Calculated properties

According to DD-PBE0 on HSE06 geometries, a defect pair of a B dopant on an Al site and a C dopant on a N site in w-aluminium nitride (charge state +2, total spin 1/2, point group approx. Cs) has a net spin on all the Al atoms of 0.14 electrons, a net spin on all the B atoms of 0.00 electrons, a net spin on all the C atoms of 0.63 electrons and a net spin on all the N atoms of 0.23 electrons.
At the DD-PBE0 on HSE06 geometries level, a defect pair of a C dopant on an O site and a C dopant on an O site in sapphire (aluminium oxide) (Q = 0, S = 1, ~C1) shows a net spin on all the Al atoms of 0.44 electrons, a net spin on all the C atoms of 1.31 electrons and a net spin on all the O atoms of 0.25 electrons.
At the DD-PBE0 on HSE06 geometries level, Al on Y's site next to N on O's site in cubic Y2O3 [Ia-3] (charge 0, spin 1/2, on the Y site with 6 O at a mean 2.28 Å, about C1 symmetry) shows a net spin on all the Al atoms of -0.01 electrons, a net spin on all the N atoms of 0.88 electrons, a net spin on all the O atoms of 0.11 electrons and a net spin on all the Y atoms of 0.02 electrons.